Calculated properties

r2SCAN gives monoclinic SrIrGa [C2/m, #12] an absolute value of the nuclear quadrupole coupling constant of iridium of 51.5 MHz and a highest nuclear quadrupole resonance frequency of iridium of 26.2 MHz.

r2SCAN gives trigonal K3Na2BiF9 [P-3m1, #164] a magnetic moment of 0.00 μB/atom.

r2SCAN+rVV10 with HSE06 band edges predicts that monoclinic Bi2Se3O10 (110) on a fluorite ThO2 (111) substrate (remark: this method missed its lab check) has a barrier height for electrons going from ThO2 to Bi2Se3O10 of -1.93 eV.

r2SCAN+rVV10 with HSE06 band edges predicts that P42/mnm MgF2(100) on Fm-3m PbSe(100) (remark: this method missed its lab check) has a barrier height for electrons going from PbSe to MgF2 of 2.50 eV.

GW (G₀W₀@r2SCAN) gives monoclinic AgSnF5 [C2/c, #15] a theoretical smallest direct gap of 5.34 eV, a theoretical band gap with SOC of 5.26 eV and a theoretical Eg^dir (with SOC) of 5.26 eV.

r2SCAN + SOC predicts that Mn2AsP [Pmmn] has an orbital moment μL of Mn for spins parallel to the a axis of 0.014 μB, an orbital moment μL of As for spins parallel to the a axis of 0.009 μB, a Mn orbital moment for magnetization along the c axis of 0.019 μB and an As orbital moment for magnetization along the c axis of 0.006 μB.

r2SCAN gives rhombohedral ScTa6Cl18 [R-3, #148] an atomic volume of 25.0 Å^3/atom.

HSE06 predicts that the boron self-interstitial (B_i) in tetragonal potassium borohydride [P42/nmc, #137] (remark: further charges may be stable) has a trap level Et − Ev (+3/+1) of 1.26 eV, a trap depth Ec − Et (+3/+1) of 6.14 eV, a trap level Et − Ev (+1/0) of 4.24 eV, a trap depth Ec − Et (+1/0) of 3.16 eV, a trap level Et − Ev (0/-1) of 4.85 eV and a trap depth Ec − Et (0/-1) of 2.56 eV.

PBE0 gives the germanium-vacancy pair (Ge_Ga–Va_O) in β-gallium oxide a binding energy (Ge_Ga^{+1} + Va_O^{0} → (Ge_Ga-Va_O)^{+1}, positive if bound) of 0.42 eV.

r2SCAN with HSE06 band edges predicts that interstitial hydrogen (H_i) in 2H-barium nickelate [P63/mmc, #194] (in the growth that favours it most) has a formation energy at the VBM for charge state +1 of -1.34 eV.

r2SCAN + SOC gives VAuGa [P4/nmm] a MAE per unit volume of 0.039 MJ/m³ and a magnetocrystalline anisotropy energy of 0.011 meV per magnetic atom.

r2SCAN+rVV10 gives tetragonal Cs2AuCl5 [I4mm, #107] an electric field gradient Vzz at Au of -11.0 ×10²¹ V/m² and an EFG asymmetry parameter η at the Au site of 0.00.

r2SCAN+rVV10 gives Cs2HgBe2I6 [P-1] an absolute value of the nuclear quadrupole coupling constant of mercury of 64.0 MHz and a highest nuclear quadrupole resonance frequency of mercury of 33.7 MHz.

r2SCAN+U gives triclinic Mn3AlO6 [P-1, #2] a Mn 3d electron count per atom (filled states) of 4.9, a manganese 3d band centre (filled states only, Fermi level at zero) of -4.40 eV, an Al 3p electron count per atom (filled states) of 0.6, an aluminum 3p band centre (filled states only, Fermi level at zero) of -5.46 eV, an O 2p electron count per atom (filled states) of 5.1 and an oxygen 2p band centre (filled states only, Fermi level at zero) of -4.49 eV.

r2SCAN with HSE06's shift predicts that amorphous Sb59Sn6Se35 (remark: a learned potential made the glass; this method failed a lab check: Tauc gap, between like materials) has a theoretical optical gap E_opt from Tauc extrapolation of 0.382 eV.

r2SCAN+rVV10 predicts that gold-197 Mössbauer spectra of rhombohedral Cs8Au3HBr4 [R-3m, #166] has a quadrupole splitting (QS) at the Au site of -0.10 mm/s, an electric field gradient Vzz at Au of -0.83 ×10²¹ V/m² and an EFG asymmetry parameter η at the Au site of 0.88.